Crystal  Space group  Method  Remark  Calculated absorption onset relative to the band gap [eV]  Threshold energy for direct absorption of 10 per micrometer [eV]  Direct optical absorption coefficient α at λ = 589 nm [per μm]  Theoretical maximum power conversion efficiency of a 0.5 μm thick solar cell from direct absorption [%]
CaBi₂RuO₆  C2  r2SCAN shifted to the HSE06 gap  -  0.05  2.49  2.4  25.2
alpha-PtI₄  -  r2SCAN+rVV10 shifted to the HSE06 gap  -  0.12  1.67  52  29.7
BaCu₂Te₂  I4/mmm  r2SCAN+rVV10 shifted to the HSE06 gap  -  0.13  2.04  12  23.0
K₃Ac₃PaS₈  R3̄m  r2SCAN+rVV10 shifted to the HSE06 gap  -  0.15  4.79  0.33  10.7
SrZnP₁₄  Pnma  r2SCAN shifted to the HSE06 gap  -  0.19  2.54  1.3  19.3
TaO2  I41/a  r2SCAN shifted to the HSE06 gap  -  0.25  1.74  24  24.5
SrSbS₂I  P2₁/m  r2SCAN+rVV10 shifted to the HSE06 gap  -  0.37  2.91  0.00  6.0
AgIn₂PSe₂  I4̄m2  r2SCAN+rVV10 shifted to the HSE06 gap  -  0.03  2.26  7.4  26.4
C₁₈H₂₀N₆O₁₀  C2  r2SCAN+rVV10 shifted to the HSE06 gap  -  0.17  3.05  0.00  3.7
Ba₆Bi₃As  P2₁/c  r2SCAN shifted to the HSE06 gap with spin–orbit coupling  -  0.26  1.50  31  20.5
La₂PrNdO₄Se₃  Amm2  r2SCAN shifted to the HSE06 gap  4f levels left out  0.10  2.46  0.00  14.1
Na₂PrHoSe₄  P2/m  r2SCAN+rVV10 shifted to the HSE06 gap  4f levels left out  0.71  3.40  0.00  3.9
BaCrUO₆  C2  r2SCAN+U shifted to the HSE06 gap  -  0.19  3.37  0.00  8.8
Ba₄MgPu₃O₁₂  C2/m  r2SCAN shifted to the HSE06 gap  -  0.01  2.57  0.00  12.7
CsLi2OsCl8  P-1  r2SCAN+rVV10 shifted to the HSE06 gap  -  0.01  1.88  19  29.1
Li₂CoCrS₄  C2/m  r2SCAN shifted to the HSE06 gap  -  0.23  2.30  1.6  18.6